Computed values

We ran r2SCAN meta-GGA on B bound to the Ni vacancy in Ni2Al3 [P-3m1] (8 Al and 3 Ni around B, counting Ni vacancy formation relative to pure Ni, B chemical potential set by its α-rhombohedral phase) (remark: not checked against measurements) and found that its energy of solution ΔE_sol (ZPE not included) is 2.52 eV.
We ran rev-vdW-DF2 on r²SCAN+rVV10 geometries on one Kr atom in Zr2Al2O7 in the amorphous state (lowest-energy solute site in one amorphous cell, centred 1.76 Å from the nearest atom of the solute-free host, minimum solute–host separation r(Kr–O) = 2.67 Å) (remark: not checked against measurements; a learned potential made the glass; bonds of the glass change) and found that its E_sol (vs. free gas, < 0 if bound) is 3.69 eV.
We ran r²SCAN+rVV10 on rescaled r²SCAN geometries on interstitial B in Ta2C [P-3m1] (most stable site, B taken from B2H6 with release of H2) (remark: not checked against measurements) and found that its energy of solution ΔE_sol (ZPE not included) is 0.33 eV and its ZPE-corrected solution energy (ZPE from r2SCAN) is 0.02 eV.
When an extra Rh atom in amorphous SiO2 with one OH group to six Si (charge -1, Fermi level at mid-gap, mean over cells' lowest sites) is calculated with r²SCAN+rVV10 on r²SCAN geometries (remark: not checked against measurements; the glass is a bond-switching model; the glass settled further in some cells), the solution energy with bulk rhodium as the reference state is 4.63 eV and the solution energy relative to an isolated Rh atom is -1.15 eV.
When interstitial Ir in amorphous La2Si2O7 (charge -1, Fermi level at the gap centre, ⟨lowest-energy site⟩ averaged over the simulation cells) is calculated with PBEsol on r²SCAN geometries (remark: not checked against measurements; a learned potential made the glass), the solution energy with bulk iridium as the reference state is 3.87 eV and the solution energy relative to an isolated Ir atom is -4.51 eV.
When one Kr atom in Nb2O5 in the amorphous state (lowest-energy solute site in one amorphous cell, centred 2.92 Å from the nearest atom of the solute-free host, minimum solute–host separation r(Kr–O) = 3.17 Å) is calculated with r²SCAN+rVV10 (remark: not checked against measurements; a learned potential made the glass; bonds of the glass change), the E_sol (vs. free gas, < 0 if bound) is -0.31 eV and the zero-point correction to the dissolution energy is 0.01 eV.
When osmium incorporated on the nickel sublattice (Os_Ni) in NiSi (nickel monosilicide) [Pnma] is calculated with r2SCAN meta-GGA (remark: not checked against measurements), the dissolution energy of Os with elemental bulk Os and Ni as reference states is 0.33 eV.
When interstitial Ga in amorphous Ta50C25N25 (geometry-optimized from the largest cavities, site average) is calculated with r2SCAN meta-GGA (remark: not checked against measurements; a learned potential made the glass; the glass settled further at some sites), the solution energy with bulk gallium as the reference state is 0.85 eV.
We ran optB86b-vdW on r²SCAN geometries on a substitutional iron atom (Fe_Ta) in Ta (tantalum metal) [Im-3m] (remark: not checked against measurements) and found that its E_sol(Fe) vs. bulk Fe is 0.07 eV.
We ran RPBE on r²SCAN geometries on interstitial Sn in TiB2 [P6/mmm] (remark: not checked against measurements; may not be converged with the cell's size; it pushes an atom of B off its site) and found that its E_sol(Sn) vs. bulk Sn is 13.61 eV.
When Bi on N's site in WN [Pm-3m] is calculated with optB86b-vdW on r²SCAN geometries (remark: not checked against measurements), the heat of solution of bismuth (references: bulk Bi, N2) is 9.43 eV.
We ran DD-PBE0 on r²SCAN geometries on interstitial Ru in amorphous GeO2 (charge +2, Fermi level at the gap centre, ⟨lowest-energy site⟩ averaged over the simulation cells) (remark: not checked against measurements; a learned potential made the glass) and found that its solution energy relative to an isolated Ru atom is -4.13 eV.
When interstitial La in amorphous W36Si14N50 (geometry-optimized from the largest cavities, site average) is calculated with r2SCAN meta-GGA (remark: not checked against measurements; a learned potential made the glass; the glass settled further at some sites), the solution energy with bulk lanthanum as the reference state is -2.80 eV.
When interstitial Sr in amorphous HfO2 (charge +2, Fermi level at the gap centre, ⟨lowest-energy site⟩ averaged over the simulation cells) is calculated with HSE06 on r²SCAN geometries (remark: not checked against measurements; a learned potential made the glass; the glass settled further in some cells), the solution energy relative to an isolated Sr atom is -5.10 eV.
We ran RPBE on r²SCAN geometries on interstitial antimony (Sb_i) in TiAlN2 [I4_1/amd] (chemically ordered alloy) (remark: not checked against measurements; it pushes an atom of N off its site) and found that its E_sol(Sb) vs. bulk Sb is 13.33 eV.
When P trapped at a vacancy of Si in VSi2 [P6222] (P next to 5 V and 9 Si, including the vacancy's formation, P taken from P2 gas, removed Si referred to the pure element) is calculated with PBEsol on rescaled r²SCAN geometries (remark: not checked against measurements), the energy of solution ΔE_sol (ZPE not included) is -1.27 eV and the ZPE-corrected solution energy (ZPE from r2SCAN) is -1.23 eV.